Computed values

## Si, tin–tellurium defect pair (Sn<sub>Si</sub>–Te<sub>Si</sub>), charge +1, spin 1/2, about C3v symmetry, nucleus: Si with 4 Si at 2.35 to 2.36 Å, 5.74 Å from the atom with the most spin, mean of 3 alike
HSE06 hybrid DFT results
remark: probably depends on the cell's size
Voronoi spin population of the atom: 0.004 electrons
atomic s spin population ρ<sub>s</sub> (PAW sphere): 0.002 electrons
site-projected net spin of p character (PAW sphere): 0.001 electrons

## monoclinic HfO<sub>2</sub>, lanthanum–nitrogen defect pair (La<sub>Hf</sub>–N<sub>O</sub>), charge -1, spin 1/2, on the O site with 4 Hf at a mean 2.20 Å, about C1 symmetry, nucleus: Hf with 6 O at 2.04 to 2.29 Å and 1 N at 2.22 Å, 2.22 Å from the atom with the most spin
DD-PBE0 on HSE06 geometries results
remark: this charge is never the stable one
Voronoi spin population of the atom: -0.003 electrons

## ordered Hf<sub>0.5</sub>Zr<sub>0.5</sub>O<sub>2</sub> (space group #7), silicon–tungsten defect pair (Si<sub>Hf</sub>–W<sub>Hf</sub>), polar orthorhombic phase, Hf and Zr in alternate (001) planes, charge 0, spin 1, about C1 symmetry, nucleus: Hf with 7 O at 2.03 to 2.30 Å, 3.74 Å from the atom with the most spin
HSE06 hybrid DFT results
Voronoi spin population of the atom: 0.011 electrons
N<sub>d</sub>↑ − N<sub>d</sub>↓ in the atom's PAW sphere: 0.011 electrons

## 4H-SiC, substitutional magnesium impurity at the silicon site next to a substitutional vanadium impurity at the silicon site, 4H polytype, charge 0, spin 1/2, on the hexagonal site of Si and the quasi-cubic site of Si, about C1 symmetry, nucleus: Si with 4 C at 1.85 to 1.89 Å, 1.85 Å from the atom with the most spin, the lower in isotropic coupling's size of 2 such
DD-PBE0 on HSE06 geometries results
Voronoi spin population of the atom: 0.002 electrons

## hexagonal La<sub>2</sub>O<sub>3</sub> (space group #164), substitutional manganese impurity at the lanthanum site, charge 0, spin 2, about C1 symmetry, nucleus: Mn with 4 O at 1.89 to 1.93 Å, part of the defect and with the most spin
PBEsol on HSE06 geometries results
Voronoi spin population of the atom: 3.609 electrons

## m-ZrO<sub>2</sub>, titanium–vacancy defect pair (Ti<sub>Zr</sub>–V<sub>O</sub>), charge +1, spin 1/2, on the O site with 3 Zr at a mean 2.09 Å, about C1 symmetry, nucleus: Ti with 6 O at 1.95 to 2.33 Å, part of the defect and with the most spin
HSE06 hybrid DFT results
Voronoi spin population of the atom: 0.874 electrons
atomic s spin population ρ<sub>s</sub> (PAW sphere): 0.009 electrons
site-projected net spin of p character (PAW sphere): 0.009 electrons
N<sub>d</sub>↑ − N<sub>d</sub>↓ in the atom's PAW sphere: 0.798 electrons

## zinc-blende GaP (space group F-43m), Hf on Ga's site, charge -1, spin 1, about C3v symmetry, nucleus: Ga with 4 P at 2.34 to 2.37 Å, 3.91 Å from the atom with the most spin, mean of 3 alike
HSE06 hybrid DFT results
Voronoi spin population of the atom: 0.024 electrons
atomic s spin population ρ<sub>s</sub> (PAW sphere): 0.016 electrons
site-projected net spin of p character (PAW sphere): 0.007 electrons
N<sub>d</sub>↑ − N<sub>d</sub>↓ in the atom's PAW sphere: 0.001 electrons

## cubic Y2O3 (space group Ia-3), F on O's site next to Hf on Y's site, charge -2, spin 1, on the Y site with 6 O at a mean 2.28 Å, about C1 symmetry, nucleus: Y with 5 O at 2.26 to 2.34 Å and 1 F at 2.32 Å, 3.69 Å from the atom with the most spin
HSE06 hybrid DFT results
Voronoi spin population of the atom: 0.048 electrons
atomic s spin population ρ<sub>s</sub> (PAW sphere): 0.005 electrons
site-projected net spin of p character (PAW sphere): 0.012 electrons
N<sub>d</sub>↑ − N<sub>d</sub>↓ in the atom's PAW sphere: 0.016 electrons
atomic f spin population ρ<sub>f</sub> (PAW sphere): 0.001 electrons